{"compound": "PrCu2Sn2 (1 0 0) surface", "space_group": "P4/nmm", "system": "4.4-Å-thick slab", "method": "PBEsol+SOC", "specific surface energy [J/m2]": 1.00}